hydroxylated α-cristobalite SiO$_2$(101) (single silanols, 4.9 OH/nm²), band of the symmetric Al-C stretch of CH3 bonded to Al (one mode per cell) at the reacting site after the step Hf-O-H* + AlMe3 → Hf-O-AlMe2* + CH4 (earlier: HfCl4 binds at O-H and loses Cl as HCl, then H2O replaces the grafted group's Cl with OH, releasing HCl (three times)), simulation cell of 1.6 nm² / r2SCAN+rVV10 (remark: not checked against measurements; the product may have lower forms) / surface-normal component of the infrared intensity per cell: 5.5 km/mol
clean (0001) surface of ruthenium, band of the antisymmetric C-H stretch of CH3 bonded to O (2 modes per cell) at the reacting site before the step OMe* → O* + CH3* (earlier: OMe is adsorbed alone), simulation cell of 1.0 nm² / rev-vdW-DF2 (remark: not checked against measurements) / surface-normal component of the infrared intensity per cell: 0.0 km/mol